Simulation summary

ScCuAl5 in P4/mmm was studied in r²SCAN, where its states at the Fermi level equals 0.28 per eV per atom.

Ba₂SrTe₂ (barium strontium telluride) in P4/mbm, no. 127 was studied in r2SCAN+rVV10, where its states at the Fermi level equals 0.19 per eV per atom.

Within r²SCAN, La2YS3 in I4/mmm is found to have a states at the Fermi level of 0.54 per eV per atom.

Within r²SCAN, the Y-Co-Ga compound Y₄Co₂Ga₅ in P2/m, no. 10 is found to have a states at the Fermi level of 0.57 per eV per atom.

the La-Pd-In compound La₂Pd₂In in Immm, no. 71 was studied in r²SCAN, where its states at the Fermi level equals 0.70 per eV per atom.

Within r²SCAN, the Y-Cu-Sn compound Y₂Cu₂Sn₃ in Cmcm, no. 63 is found to have a states at the Fermi level of 0.28 per eV per atom.

CoRhTe₆ (cobalt rhodium telluride) in R3̄, no. 148 was studied in r²SCAN, where its states at the Fermi level equals 0.38 per eV per atom.

ZrCoZn11 in C2/m was studied in r²SCAN, where its states at the Fermi level equals 0.32 per eV per atom.

Within r²SCAN, the Mg-Pd-Ga compound Mg₂PdGa₆ in C2/m, no. 12 is found to have a states at the Fermi level of 0.30 per eV per atom.

Within r²SCAN, SrIrAl4 in Pmma is found to have a states at the Fermi level of 0.28 per eV per atom.

Within r²SCAN, the Zr-Mo-Al compound ZrMoAl₆ in P4/mmm, no. 123 is found to have a states at the Fermi level of 0.29 per eV per atom.

Within r²SCAN, the Ti-Pt-Ga compound Ti₃Pt₂Ga in P4/mmm, no. 123 is found to have a states at the Fermi level of 0.55 per eV per atom.

Within r²SCAN, the Hf-Fe compound Hf₅Fe₃ in P4/mmm, no. 123 is found to have a states at the Fermi level of 0.64 per eV per atom.

the Ca-Pd-Ag compound Ca₂Pd₁₅Ag₂ in R3̄m, no. 166 was studied in r²SCAN, where its states at the Fermi level equals 1.00 per eV per atom.

BaNbRhAs₂ (barium niobium rhodium arsenide) in I4̄m2, no. 119 was studied in r²SCAN, where its states at the Fermi level equals 0.57 per eV per atom.

Within r²SCAN, Ti₂NbV₂B₆ (titanium niobium vanadium boride) in Cmmm, no. 65 is found to have a states at the Fermi level of 0.24 per eV per atom.